Q: What does DFT-r2SCAN give for Li3Cu2TaO6 (lithium copper tantalum oxide) in C2/c, No. 15?
A: The crystallographic density Dx is 6.17 g/cc, the ΔE vs. competing phases is 77 meV per atom and the cohesive energy is 5.10 eV atom⁻¹.

Q: What does r2SCAN+rVV10 give for Hg3SnF6 (mercury tin fluoride) in C2/m, No. 12?
A: The crystallographic density Dx is 8.13 g/cc, the ΔE vs. competing phases is -20 meV per atom and the cohesive energy is 3.06 eV atom⁻¹.

Task: estimate the r2SCAN+rVV10 result for GePBr7 in R3m, No. 160.
Answer: crystallographic density Dx 3.30 g/cc, ΔE vs. competing phases 49 meV per atom and cohesive energy 2.50 eV atom⁻¹

Task: estimate the DFT-r2SCAN result for AgHgGaSe3 (silver mercury gallium selenide) in C2221, No. 20.
Answer: crystallographic density Dx 6.55 g/cc, ΔE vs. competing phases 3 meV per atom and cohesive energy 2.74 eV atom⁻¹

Task: estimate the r2SCAN+rVV10 result for KDA in Fdd2, No. 43.
Answer: crystallographic density Dx 2.95 g/cc, ΔE vs. competing phases -27 meV per atom and cohesive energy 4.01 eV atom⁻¹
When KH2AsO4 (I-42d) is measured, the density is 2.87 g/cm³ (single crystal).

Task: estimate the DFT-r2SCAN result for BaNiSi3 in I4mm.
Answer: crystallographic density Dx 5.03 g/cc, ΔE vs. competing phases 100 meV per atom, cohesive energy 4.50 eV atom⁻¹ and total DOS at the Fermi energy 0.36 per eV per atom

Task: estimate the DFT-r2SCAN result for intermetallic PtGaAl in P42/mmc, No. 131.
Answer: crystallographic density Dx 9.37 g/cc, ΔE vs. competing phases 9 meV per atom, cohesive energy 4.84 eV atom⁻¹ and total DOS at the Fermi energy 0.37 per eV per atom

Q: What does DFT-PBEsol give for NbO2(ClO2) in P21, No. 4?
A: The crystallographic density Dx is 3.62 g/cc.

Q: What does r2SCAN+rVV10 give for Hg3O (mercury oxide) in P-1, No. 2 (nonmagnetic calculation)?
A: The crystallographic density Dx is 12.89 g/cc, the cohesive energy is 1.45 eV atom⁻¹ and the total DOS at the Fermi energy is 0.188 per eV per atom.

Task: estimate the DFT-r2SCAN result for La3Al2Ge2 (lanthanum aluminum germanide) in Immm, No. 71.
Answer: crystallographic density Dx 5.57 g/cc, ΔE vs. competing phases -3 meV per atom, cohesive energy 4.63 eV atom⁻¹ and total DOS at the Fermi energy 0.40 per eV per atom

Q: What does r2SCAN+rVV10 give for CsBi2ClF6 in Imm2, No. 44?
A: The crystallographic density Dx is 6.27 g/cc, the ΔE vs. competing phases is 37 meV per atom and the cohesive energy is 3.82 eV atom⁻¹.

Task: estimate the DFT-r2SCAN result for LiLuSi (lithium lutetium silicide) in P-62m, No. 189.
Answer: crystallographic density Dx 6.23 g/cc, ΔE vs. competing phases -53 meV per atom, cohesive energy 4.15 eV atom⁻¹ and total DOS at the Fermi energy 0.07 per eV per atom

Task: estimate the DFT-r2SCAN result for intermetallic V3Ga2Al7 in Fmmm, No. 69.
Answer: crystallographic density Dx 4.64 g/cc, cohesive energy 4.04 eV atom⁻¹ and total DOS at the Fermi energy 0.181 per eV per atom

Q: What does DFT-r2SCAN give for intermetallic Tb2HgTl3 in Cmmm, No. 65?
A: The crystallographic density Dx is 11.94 g/cc and the total DOS at the Fermi energy is 0.552 per eV per atom.

Task: estimate the DFT-r2SCAN result for ScRhPdSn2 in P3m1.
Answer: crystallographic density Dx 8.28 g/cc, cohesive energy 4.72 eV atom⁻¹ and total DOS at the Fermi energy 0.246 per eV per atom

Task: estimate the vdW-DF-cx result for ReO2F in Imma.
Answer: crystallographic density Dx 6.98 g/cc and total DOS at the Fermi energy 0.39 per eV per atom

Task: estimate the DFT-r2SCAN result for K3InBiAs (potassium indium bismuth arsenide) in Pmc21, No. 26.
Answer: crystallographic density Dx 4.26 g/cc, ΔE vs. competing phases 28 meV per atom, cohesive energy 2.22 eV atom⁻¹ and total DOS at the Fermi energy 0.01 per eV per atom

Task: estimate the DFT-r2SCAN result for LaBiI2F in P-3m1, No. 164.
Answer: crystallographic density Dx 5.95 g/cc, ΔE vs. competing phases 16 meV per atom and cohesive energy 4.07 eV atom⁻¹

Q: What does r2SCAN+D4 give for β-gallium(II) selenide?
A: The crystallographic density Dx is 5.01 g/cc and the ΔE vs. competing phases is -91 meV per atom.
Experimentally, it has a density of 5.03 g/cm³ (hexagonal).

Task: estimate the rev-vdW-DF2 result for Hf2B2Bi in P-6m2, No. 187.
Answer: crystallographic density Dx 12.87 g/cc, ΔE vs. competing phases 150 meV per atom and total DOS at the Fermi energy 0.37 per eV per atom

Q: What does r2SCAN+D4 give for GaGeS in R-3m, No. 166?
A: The crystallographic density Dx is 4.35 g/cc and the ΔE vs. competing phases is 49 meV per atom.

Q: What does DFT-r2SCAN give for CaTb2S4 (calcium terbium sulfide) in I-42d, No. 122 (nonmagnetic calculation)?
A: The crystallographic density Dx is 5.46 g/cc.

Task: estimate the DFT-r2SCAN result for intermetallic Pm2AuZn in P4/mmm, No. 123.
Answer: crystallographic density Dx 9.41 g/cc, ΔE vs. competing phases 22 meV per atom and total DOS at the Fermi energy 0.67 per eV per atom

Q: What does DFT (LDA) give for caesium tetrafluoroborate in F-43m, No. 216?
A: The crystallographic density Dx is 3.65 g/cc.
When CsBF4 (barite type, Pnma) is measured, the density is 3.305 g/cm³.